Zr3NbO8 (space group R-3m) | SevenNet-0 (machine-learned potential) | lowest zone-center optical phonon frequency (negative if imaginary): 91.96 cm-1
CuTi (space group #166) | PET-OMat-S (machine-learned potential) (remark: without LO-TO splitting) | ω_max(Γ): 243 cm-1
CoIrPtRuSi₈ (space group #25), +1.2% (001) biaxial strain | PET-OMat-S (machine-learned potential) | volume: 15.1 Å^3/atom
InN₄Sc₂Y (space group #139) | HSEsol | theoretical Eg: 1.59 eV
Al₂GaInN₄ (space group #82), at p = 2.5 GPa | PBEsol | unit-cell edge length a: 4.544 angstrom | c: 9.013 angstrom | D_calc: 5.256 g/cm³ | avg. NN distance rNN: 1.925 angstrom | shortest In nearest-neighbour distance: 2.123 angstrom | longest In bond length in the first coordination shell: 2.123 angstrom
BeGa₂O₄ (space group #11), +3.6% (001) biaxial strain | GFN1-xTB (tight binding) (remark: without LO-TO splitting) | ω_max(Γ): 660 cm-1
Ba₂HfO₆Zr (space group #123) | PBE (remark: without LO-TO splitting) | ω_max(Γ): 750 cm-1
CoNi2Cu (space group I-4m2) | PET-OMat-S (machine-learned potential) | lowest zone-center optical phonon frequency (negative if imaginary): 198.7 cm-1